Simulation summary

- Zr3CN2 (P-3m1), neutral N interstitial, 24-atom cell: GGA-PBEsol density of states within about 0.4 eV of the Fermi level 0.251 states/eV per atom
- TiZrCN (P4/mmm, No. 123), neutral vacant titanium site, 32-atom supercell: LDA density of states within about 0.4 eV of the Fermi level 0.244 states/eV per atom
- NbWS4, 2D form: GFN1-xTB (tight binding) density of states within about 0.4 eV of the Fermi level 0.566 states/eV per atom
- SnGe (Imm2), Al substituting for Sn (site 5 of 5), 1 in 15: r²SCAN density of states within about 0.4 eV of the Fermi level 0.112 states/eV per atom
- diiridium phosphide (Fm-3m, No. 225), carbon-for-phosphorus substitution, 1 of 8 replaced: GGA-PBE density of states within about 0.4 eV of the Fermi level 0.367 states/eV per atom
- MoSi7C8 (R3m): r²SCAN density of states within about 0.4 eV of the Fermi level 0.128 states/eV per atom
- AuZnP3 (C2/m), Al substituting for Zn, 16.7% Al: GGA-PBEsol density of states within about 0.4 eV of the Fermi level 0.268 states/eV per atom
- ZrTiN (Cmmm, No. 65), oxygen-for-nitrogen substitution (next to 2 Ti and 4 Zr), doped with 25% oxygen: r²SCAN density of states within about 0.4 eV of the Fermi level 0.502 states/eV per atom
- TiZr5N6 (P-6m2, No. 187), niobium-for-zirconium substitution (site 2 of 3), doped with 20% niobium: GGA-PBEsol density of states within about 0.4 eV of the Fermi level 0.318 states/eV per atom
- TiMoC2 (R-3m), N substituting for C, 1 in 14: GGA-PBEsol density of states within about 0.4 eV of the Fermi level 0.340 states/eV per atom
- WTaSTe3 (Pm, No. 6): r²SCAN density of states within about 0.4 eV of the Fermi level 0.380 states/eV per atom
- CuAl3 (P4/mmm, No. 123), cadmium-for-aluminum substitution (next to 12 Al), 1 of 24 replaced: r²SCAN density of states within about 0.4 eV of the Fermi level 0.328 states/eV per atom
- Cr3Si-type Mo3Al: GGA-PBE density of states within about 0.4 eV of the Fermi level 0.445 states/eV per atom
- cesium superoxide (I4/mmm, No. 139), biaxially strained by -2% in the (001) plane: LDA density of states within about 0.4 eV of the Fermi level 1.407 states/eV per atom
- NbWMo2 (Cmm2), neutral Mo vacancy (14-fold site), 36-atom cell: r²SCAN density of states within about 0.4 eV of the Fermi level 0.604 states/eV per atom
- FeNiSb2S2 (Pm, No. 6), neutral vacant sulfur site (next to 1 Fe, 2 Ni and 1 Sb), 24-atom supercell: GGA-PBE density of states within about 0.4 eV of the Fermi level 0.582 states/eV per atom, spin polarisation near the Fermi level -10.71 %, net spin moment of the cell 1.451 μB, largest spin moment on one atom 1.334 μB